Calculated properties

PBEsol ΔSCF on r2SCAN+rVV10 geometries gives a C atom (in C5H2F6O2; bonded to 3 F and C; one of 2 alike) of reacted hexafluoroacetylacetone (enol) (turned into C6H5F6O2 (with CH3 from the slab, on Si)) on (101)-oriented α-cristobalite SiO2 with surface concentrations of 2.4 × 10¹⁴ OSi(CH3)3/cm² and 2.4 × 10¹⁴ OH/cm² (adsorbed at an areal density of 0.61/nm²) (remark: not checked against measurements; one of several forms of this termination; other products may be lower) a C 1s XPS chemical shift vs. gas-phase Hhfac (reference C bound to 3 F and C, heavy-neighbor distances 1.32, 1.34, 1.35 and 1.54 Å) of -1.55 eV.
HSE06 ΔSCF on r2SCAN+rVV10 geometries predicts that a C atom (in C2H6N; bonded to 3 H and N; one of 2 alike) of reacted Ta(NMe2)5 (split into C6H18N3Ta (on Si) and 2 × C2H6N (on Si)) on clean Si(100)-p(2×2) surface with asymmetric dimers (adsorbed at an areal density of 0.85/nm²) (remark: not checked against measurements; other products may be lower) has a core-level C 1s binding-energy shift (relative to C bonded to 3 H and N in gaseous Ta(NMe2)5) of -0.52 eV.
HSE06 ΔSCF on r2SCAN+rVV10 geometries gives a C atom (in C9H17HfN2; bonded to 3 H and N; one of 4 alike) of the adsorbed product of the step O-H* + HfCp(NMe2)3 → O-Hf(C5H5)(NMe2)2* + HNMe2 on hydroxylated monoclinic HfO2(-111), with 2.3 terminal OH and 2.3 bridging OH per nm² (coverage 0.76 per nm²) (remark: not checked against measurements; the product may have lower forms) a shift in C 1s core-electron binding energy (CEBE) from C coordinated to 3 H and one N in an isolated HfCp(NMe2)3 molecule of -0.50 eV.
RPBE ΔSCF on r2SCAN+rVV10 geometries predicts that a C atom (in C2H6N; bonded to 3 H and N; one of 2 alike) of reacted Sn(NMe2)4 (split into C6H18N3Sn (on Ir) and C2H6N (on Ir)) on clean Ir(111) surface (adsorbed at an areal density of 0.98/nm²) (remark: not checked against measurements; other products may be lower) has a C 1s BE shift vs. C bonded to 3 H and N in Sn(NMe2)4(g) (WF of adsorbate-free surface added) of -0.54 eV.
RPBE ΔSCF on r2SCAN+rVV10 geometries gives a C atom (bonded to H, N and C; one of 2 alike) of intact adsorbed pyridine on (2×2)-O/Ru(0001) (0.25 ML, hcp hollow) (adsorbed at an areal density of 0.99/nm²) (remark: not checked against measurements) a core-level C 1s binding-energy shift (relative to C bonded to H, N and C in gaseous pyridine, after adding the adsorbate-free surface's work function) of -1.28 eV.
RPBE ΔSCF on r2SCAN+rVV10 geometries gives a C atom (bonded to 2 O, and to Ru of the surface) of intact adsorbed CO2 on clean (110) surface of RuAl (adsorbed at an areal density of 1.00/nm²) (remark: not checked against measurements) a ΔE_B(C 1s) relative to C bound to 2 O in CO2(g), with the adsorbate-free work function φ added to the Fermi-referenced E_B of -5.73 eV.
r2SCAN ΔSCF on r2SCAN+rVV10 geometries gives a C atom (bonded to 2 H, C and Al; one of 2 alike) of intact adsorbed AlEt3 on a-Al2O3 with F coverage of 7.2 nm⁻² (adsorbed at an areal density of 0.90/nm²) (remark: not checked against measurements; one small patch, and a learned potential made the glass; the surface is metastable, as it has a lower form; partly dissociated, with a bond stretched by over 18%; a bond of the surface opens) a ΔBE(C 1s) vs. C bonded to 2 H, C and Al in AlEt3(g) of 0.25 eV, an initial-state part of the C 1s shift (relative to C bonded to 2 H, C and Al in gaseous AlEt3) of 1.00 eV and a final-state (screening) part of the C 1s shift (relative to C bonded to 2 H, C and Al in gaseous AlEt3) of -0.75 eV.
RPBE ΔSCF on r2SCAN+rVV10 geometries predicts that a C atom (in C6H18N3Ti; bonded to 3 H and N; C-N 1.46 Å; one of 5 alike) of the adsorbed product of the step Ti(NMe2)4 → Ti(NMe2)3* + NMe2* on clean Mo(110) surface (adsorbed at an areal density of 0.89/nm²) (remark: not checked against measurements; the product may have lower forms) has a ΔBE(C 1s) relative to C bound to 3 H and N in TDMAT vapor, with the surface's pre-adsorption work function φ added of -0.75 eV.